Sc6IrAg5 in Immm, neutral Ir-on-Sc antisite (next to 6 Ag, 2 Ir and 6 Sc), 24-atom cell, from the pure elements by PBEsol => ΔEf -0.41 eV
Ni in Fm-3m, neutral Ni vacancy, 27-atom cell, from the pure elements by MEAM (force field) => ΔEf 1.51 eV; vs measured: Ni (Fm-3m): vacancy formation energy = 1.6 eV (monovacancy formation enthalpy, quenching)
Hf3S2Se3Te in Cm, neutral antisite Te on the Se sublattice (site 1 of 3), 27-atom supercell, elemental reference states by HSE06+D3(BJ) (remark: doubtful: it includes the strain energy of another functional's geometry) => ΔEf 0.80 eV
Nb6WC2N5 in P1, neutral Nb vacancy defect (site 5 of 6), 28-atom supercell, elemental reference states by MACE-MPA-0 (machine-learned potential) => ΔEf 3.27 eV
Y3IrAl3SnGe in P3, neutral C interstitial defect, 27-atom supercell, elemental reference states by r2SCAN+SOC (remark: doubtful: it includes the strain energy of another functional's geometry) => ΔEf 1.41 eV
W2Mo2STe7 in P3m1, neutral Te vacancy (site 3 of 7), 36-atom cell, from the pure elements by r2SCAN (remark: doubtful: it includes the strain energy of another functional's geometry) => ΔEf 2.48 eV
SrAg2InGa in Imm2, neutral Ga interstitial, 25-atom supercell, elemental reference states by HSE06 (remark: doubtful: it includes the strain energy of another functional's geometry) => ΔEf 0.84 eV
Sc4IrNi2 in R-3m, neutral H interstitial, 28-atom cell, from the pure elements by r2SCAN+SOC => ΔEf -0.68 eV
Mg2CuInSe4 in Cm, neutral Se vacancy defect (next to 1 In and 3 Mg), 32-atom supercell, elemental reference states by HSE06 (remark: doubtful: it includes the strain energy of another functional's geometry) => ΔEf 3.44 eV
ordered W0.75Mo0.25S1.5Te0.5 in P3m1, neutral S vacancy defect (site 2 of 6), 36-atom supercell, elemental reference states by r2SCAN+D3(BJ) => ΔEf 3.89 eV
Zn5S2SeTe2 in R3m, neutral Zn vacancy (next to 3 S and 1 Se), 40-atom cell, from the pure elements by PBEsol => ΔEf 2.85 eV
HfSn3S7Se in R3m, neutral S vacancy defect (site 2 of 3), 24-atom supercell, elemental reference states by PBEsol => ΔEf 1.31 eV
CuSnBi in F-43m, neutral Cu vacancy, 24-atom cell, from the pure elements by r2SCAN+rVV10 (remark: doubtful) => ΔEf -0.28 eV
KH3Cu2P2O8F2 in C2/m, neutral P vacancy defect, 36-atom supercell, elemental reference states by HSE06 (remark: doubtful: it includes the strain energy of another functional's geometry) => ΔEf 12.15 eV
PbSe in P-3m1, neutral antisite Se on the Pb sublattice, 36-atom host supercell, Pb-rich regime by rSCAN (remark: doubtful: the cell's symmetry or starting geometry may have kept it from a lower structure) => ΔEf 4.34 eV
Mo10Si5P in C2, neutral Mo vacancy defect (6-fold site), 32-atom supercell, elemental reference states by OFR2 (remark: doubtful: it includes the strain energy of another functional's geometry) => ΔEf 1.08 eV
Ba2Au4Zn3Ga in P-4m2, neutral Zn vacancy defect (5-fold site), 30-atom supercell, elemental reference states by r2SCAN => ΔEf 0.59 eV
AlAs, neutral As vacancy defect, 54-atom host supercell, As-rich regime by PBEsol (remark: doubtful) => ΔEf 3.76 eV
Sr2Au3Zn4Al in P-4m2, neutral Au interstitial, 30-atom supercell, elemental reference states by r2SCAN => ΔEf 0.57 eV
Ag2CuAl2 in R-3m, neutral antisite Al on the Ag sublattice, 35-atom supercell, elemental reference states by PET-MAD-S 1.6 (machine-learned potential) => ΔEf -0.15 eV
Cs3Rb2CuSb2 in R-3m, neutral Cs vacancy defect (next to 4 Cs, 3 Cu, 4 Rb and 3 Sb), 32-atom supercell, elemental reference states by r2SCAN+rVV10 (remark: doubtful: it includes the strain energy of another functional's geometry) => ΔEf 1.39 eV
BaAu2In in R-3m, neutral Au vacancy defect, 32-atom supercell, elemental reference states by r2SCAN => ΔEf 0.74 eV
Cu2MnGaSe4 in I-42m, neutral Ga-on-Cu antisite, 32-atom cell, from the pure elements by PBEsol => ΔEf -0.78 eV
TaFeCo4 in F-43m, neutral antisite Fe on the Co sublattice, 24-atom supercell, elemental reference states by r2SCAN (remark: doubtful) => ΔEf -0.07 eV